| Compound | Case | Method | Remark | Result |
|---|---|---|---|---|
| pure Cu (fcc) Σ9 (114)[1-10] symmetric tilt boundary | tension along z (GB normal) at 0 K, εxx = εyy = 0, 54-site bicrystal, min. width 2.5 Å, inter-GB distance 12 Å, ENCUT = 450 eV, εzz referred to the pure bicrystal length, σzz > 0 for tension | RPBE | a lower structure of the boundary may exist; the cell's two boundaries interact | normal stress σ at a strain of 0% 0.5 GPa; normal stress σ at a strain of 3% 4.4 GPa; normal stress σ at a strain of 6% 7.3 GPa |
| perfect bcc lattice of molybdenum | tension normal to (110) at 0 K, lateral lattice fixed, no shear, smallest cell so no slip is possible, tensile stress positive | r2SCAN meta-GGA | - | normal stress σ at a strain of 0% -0.1 GPa; normal stress σ at a strain of 3% 11.5 GPa; normal stress σ at a strain of 6% 21.1 GPa; normal stress σ at a strain of 9% 28.9 GPa; normal stress σ at a strain of 12% 34.6 GPa; normal stress σ at a strain of 15% 38.7 GPa |
| Zr substituting for Al at the Σ5 (210)[001] symmetric tilt grain boundary in CsCl-type NiAl | one Zr per 0.37 nm² of grain boundary, 0 K tensile test along the boundary normal without Poisson contraction, 88-site bicrystal, smallest width 5.7 Å, boundary separation 14 Å, strain referenced to the pristine bicrystal length, tensile positive | RPBE | - | normal stress σ at a strain of 0% -1.4 GPa; normal stress σ at a strain of 3% 4.5 GPa; normal stress σ at a strain of 6% 8.9 GPa; normal stress σ at a strain of 9% 12.5 GPa; normal stress σ at a strain of 12% 15.3 GPa; normal stress σ at a strain of 13.5% 16.3 GPa |